Computed values

| crystal | space group | case | functional | cell volume per atom [Å³ per atom] |
|---|---|---|---|---|
| Fe6IrGe | R-3m | - | DFT (r2SCAN) | 12.5 |
| Ag2ZrS3 | C2/m, no. 12 | - | HSEsol | 19.4 |
| Ba2Cd(BO3)2 | R-3m | - | hybrid DFT (HSE06) | 13.7 |
| CuScTiS4 | Imma, no. 74 | - | DFT-PBE | 19.1 |
| Mg8O7(OH)2 | P-1 | - | r2SCAN+rVV10 | 8.8 |
| Ni6Pa2O11 | I4/mmm, no. 139 | - | r2SCAN+U | 12.5 |
| Cu2AlBSe4 | I-4 | - | DFT (r2SCAN) | 19.2 |
| Ge2SiSe3 | Cm | - | r2SCAN+rVV10 | 22.3 |
| NbPO4 | Cmcm, no. 63 | - | DFT (r2SCAN) | 11.3 |
| Bi6Cd3Te2Cl8 | P-1, no. 2 | no spin | r2SCAN+rVV10 | 30.0 |
| CaIr2In | Pmma, no. 51 | - | DFT (r2SCAN) | 20.6 |
| ordered Rb0.5Na0.5InTe2 | I422, no. 97 | - | DFT (r2SCAN) | 34.9 |